rhombohedral InGaZnO4 (R3m) with Be substituting for 25% of the Zn (3.1×10²¹ dopants per cm³), crystalline, Ga and Zn in distinct layers, ordered neutral dopants, lattice constants fixed at pristine r2SCAN values, SOC neglected / TASK on r2SCAN geometries (remark: not checked against measurements) / shift of the valence band edge on doping (aligned at the host's cores) -0.179 eV / spectral weight kept by the valence band edge 70 % / share of the valence band edge on Be 0.2 % / shift of the conduction band edge on doping (aligned at the host's cores) 0.046 eV / spectral weight kept by the conduction band edge 99 % / share of the conduction band edge on Be 1.2 %
InGaZnO4 with an amorphous structure, In atom (bonded to 5 O; 3.59 Å from the defect) at interstitial H (charge -1; as H on metal; nearest metals Zn at 1.7 Å, In at 1.9 Å, Zn at 2.6 Å, Zn at 3.4 Å and Ga at 3.4 Å) / DFT-r2SCAN (remark: such values missed their lab check, which had only other elements; a learned potential made the glass; usually not the lowest form at this charge) / quadrupole coupling C_Q of ¹¹⁵In 117 MHz / field-gradient asymmetry η 0.55
gas-phase reaction TaCl4(NH2) → TaCl3(NH2) + Cl / a collision-limit estimate on PBE0-D3(BJ) (remark: not checked against measurements) / log10 of an upper bound on the high-pressure rate constant in s⁻¹ (200 °C) -23.8 / log10 of an upper bound on the high-pressure rate constant in s⁻¹ (300 °C) -16.6 / log10 of an upper bound on the high-pressure rate constant in s⁻¹ (400 °C) -11.5
wurtzite-structure GaN containing 12.5 at.% strontium and 12.5 at.% titanium relative to total cations, fully relaxed Ga36Sr6Ti6N48 supercell, one special quasi-random structure / r2SCAN+rVV10 / density 5.576 g/cm³ / effective polar phonon frequency (perpendicular to c) 487 cm-1 / effective polar phonon frequency (along c) 457 cm-1
electron-attachment-induced fragmentation of vapor-phase HNSi into SiN⁻ and neutral H, parent molecule: iminosilylene / r2SCAN-D4//ωB97X-D3(BJ) (remark: not checked against measurements) / thermochemical threshold energy at 0 K 2.46 eV
non-crystalline SiO2 with 4.1 surface OH groups per square nanometer, reaction hexyne → C6H10(HO)* (in which the surface's Si-O bond parts, with what it took from the surface in brackets; hexyne = 3-hexyne), 1.45 nm² supercell, gas pressure 10 Pa / transition-state theory on rev-vdW-DF2//r2SCAN+rVV10 (remark: this method missed its lab check on sticking probabilities; one patch of a glass that a learned potential made; the slab has a lower form; with estimated vibrations) / log10 of the rate constant of the reaction from the adsorbed state in s⁻¹ (250 °C) -6.5
NHN on the (10-11) surface of ruthenium / rev-vdW-DF2 (remark: this method missed its lab check) / formation energy (against NH3(g) and H2(g)) 0.37 eV
OH/H-terminated GaAs(110) (one OH on each top-layer Ga, one H on each top-layer As), Cl atom (in ClMoO2; bonded to Mo) of the adsorbed product of the step O-H* + MoO2Cl2 → O-MoO2Cl* + HCl, surface concentration Γ = 0.74 nm⁻² / r2SCAN ΔSCF on r2SCAN+rVV10 geometries (remark: not checked against measurements; the surface is metastable, as it has a lower form; the product may have lower forms) / initial-state part of the Cl 2p3/2 shift (relative to Cl bonded to Mo in gaseous MoO2Cl2) -0.77 eV
vacuum-separated ZrO2 (110) slab containing 6 cation planes and constructed from the tetragonal structure (space group P42/nmc), indexed to lattice parameters 3.6, 3.6 and 5.2 Å, clean slab with relaxed in-plane lattice vectors, areas of the bulk-truncated slab / r2SCAN+rVV10 (remark: not checked against measurements) / mean bond length of O bound to 2 cations (at the surface) 2.03 Å / mean Bader charge of O bound to 2 cations (at the surface) -1.27 e / mean bond length of O bound to 4 cations (at the surface) 2.24 Å / mean Bader charge of O bound to 4 cations (at the surface) -1.34 e
gas-phase reaction TaHCl4 → TaHCl3 + Cl / ωB97M-V//PBE0-D3(BJ) / bond dissociation enthalpy at 298 K 376.4 kJ/mol / Gibbs energy of reaction at 298 K and 1 bar 332 kJ/mol / Gibbs energy of reaction at 500 K and 1 bar 301 kJ/mol / Gibbs energy of reaction at 700 K and 1 bar 271 kJ/mol
rhombohedral BaTiO3, fluorine substitutional on oxygen (F_{O}) / DFT-r2SCAN / unpaired electrons (charge +1) 0.0 / unpaired electrons (charge 0) 1
Pca2_1 Hf0.5Zr0.5O2:Ge with 6.25% Ge on the cation sublattice and 1.56% uncompensated O vacancies on the O sublattice, fully relaxed Hf15Zr15Ge2O63 supercell, one special quasi-random structure / r2SCAN+rVV10 / effective coordination number of Ge 4.1 / mean bond length of Ge 1.953 Å / effective coordination number of Hf 6.6 / mean bond length of Hf 2.125 Å / effective coordination number of Zr 6.5 / mean bond length of Zr 2.137 Å
t-phase (P42/nmc) Hf0.5Zr0.5O2 with Si dopants on 6.25% of cation sites and non-charge-compensating vacancies on 1.56% of O sites, fully relaxed Hf15Zr15Si2O63 supercell, one special quasi-random structure / r2SCAN+rVV10 (remark: the tetragonal cell is distorted, and is tetragonal only on average) / effective coordination number of Si 4.0 / mean bond length of Si 1.672 Å / effective coordination number of Hf 6.4 / mean bond length of Hf 2.127 Å / effective coordination number of Zr 6.4 / mean bond length of Zr 2.142 Å
hexagonal VSi2 (P6222), vanadium antisite on the silicon site / r2SCAN + dilute-defect thermodynamics with r2SCAN vibrations (remark: not checked against measurements) / log10 of the equilibrium concentration per lattice site at 400 °C (stoichiometric crystal) -14.8 / log10 of the equilibrium concentration per lattice site at 400 °C (0.2 at.% excess Si) -33.0 / log10 of the equilibrium concentration per lattice site at 400 °C (0.2 at.% excess V) -2.7
two-atom system of uncharged O and Mo in free space, lowest electronic state found, unrestricted calculation / scalar-relativistic r2SCAN / expectation value of S² (0.15 Å apart) 2.00 / expectation value of S² (0.2 Å apart) 0.00 / expectation value of S² (0.25 Å apart) 0.00 / expectation value of S² (0.3 Å apart) 0.00 / expectation value of S² (0.35 Å apart) 0.00 / expectation value of S² (0.4 Å apart) 0.00
gaseous SiEt⁻, triplet, anion of: ethylsilicon / ωB97X-D3(BJ) / zero-point energy 1.738 eV / lowest harmonic wavenumber 220 cm-1 / highest harmonic wavenumber 3094 cm-1
reaction Ti(N(CH3)2)3Cp(g) + 3 Al(C2H5)3(g) → Al3Ti(s) + 3 CH3NCH2(g) + 23/2 C2H4(g) + 7/2 H2(g) / rev-vdW-DF2 (remark: this method missed its lab check, putting depositions too far uphill) / electronic reaction energy 12.20 eV / reaction free energy with each gas at 1 bar (200 °C) 1.53 eV / reaction free energy with each gas at 1 bar (300 °C) -0.40 eV / reaction free energy with each gas at 1 bar (400 °C) -2.30 eV
BCl3 on clean Cu(100), 0.99 intact molecules per nm² / rev-vdW-DF2 / shortest bond from adsorbate B to surface Cu 2.20 Å
amorphous Si3N4 with 4.3×10¹⁴ cm⁻² NH2 and 4.3×10¹⁴ cm⁻² NH, reaction [C4H11O3Si]* + Ru(tmm)(CO)3 → [C4H11O3Si]Ru(tmm)(CO)2* + CO (Ru(tmm)(CO)3 = tricarbonyl(trimethylenemethane)ruthenium) at a full inhibitor layer of butyltrihydroxysilane (bound by Si(nBu)(OH)3 + NH2* → SiC4H11O3* + NH3; 3.4 per nm²), 1.16 nm² supercell, gas pressure 10 Pa / transition-state theory on ωB97M-V//r2SCAN+rVV10 (remark: not checked against measurements; its edge-sharing tetrahedra may be unusually reactive; one patch of a glass that a learned potential made; the slab has a lower form; with estimated vibrations) / Arrhenius activation energy of the reaction from the adsorbed state (250 °C) 2.00 eV / log10 of the rate constant of the reaction from the adsorbed state in s⁻¹ (250 °C) -5.8 / log10 of the reverse rate constant in s⁻¹ (250 °C) 7.7 / log10 of the reaction probability per collision (250 °C) -18.5
baddeleyite-type HfO2, palladium substitutional on hafnium (Pd_{Hf}), using elemental reference phases for the atomic chemical potentials / r2SCAN with HSE06 band edges (remark: not checked against measurements) / formation energy with Fermi level in mid gap 10.51 eV / most stable charge with Fermi level in mid gap -2 e
HfCl4/RuO2(110) adsorption system with a bare substrate, 0.85 intact molecules per nm² / r2SCAN+rVV10 (remark: partly dissociated, with a bond stretched by over 18%; the slab's magnetism is unchecked; the slab's magnetism is probably much exaggerated) / shortest bond from adsorbate Cl to surface Ru 2.38 Å / shortest bond from adsorbate Hf to surface O 2.07 Å / largest change in Hf-Cl bond length on adsorption 0.434 Å
amorphous oxide with a metal composition of In:Ga:Zn = 10:1:1, O atom (bonded to 2 In and 1 Zn; 3.36 Å from the defect) at an O vacancy holding one H (charge -1; as H on metal; the missing O was bonded to 3 In; nearest metals In at 2.1 Å, In at 2.1 Å, In at 3.1 Å, In at 3.6 Å and Ga at 3.7 Å) / DFT-r2SCAN (remark: such values missed their lab check; a learned potential made the glass; it may ionize in a larger cell; metals trap two of the electrons, and in HSE06 such forms are almost never as stable as charge +1; includes a lasting rearrangement of the glass) / quadrupole coupling C_Q of ¹⁷O 4.67 MHz / field-gradient asymmetry η 0.75
wurtzite ZnO (P63mc), C on O's site, charge 0, spin 1, about C1 symmetry, nucleus: Zn with 3 O at 1.96 to 2.00 Å and 1 C at 2.01 Å, 2.01 Å from the atom with the most spin / PBEsol on HSE06 geometries (remark: the isotropic part lacks core polarization) / isotropic ⁶⁷Zn hyperfine coupling a 13.6 MHz / axial ⁶⁷Zn hyperfine coupling b (A∥ = a + 2b) 4.67 MHz
gaseous SiH2(iBu)⁻, singlet, anion of: dihydrido(isobutyl)silicon / ωB97X-D3(BJ) / Si-H distance (center to ligand) 1.542 Å / Si-C distance (center to ligand) 1.959 Å / smallest C-Si-H angle 97 degrees / largest C-Si-H angle 99 degrees / H-Si-H angle 95 degrees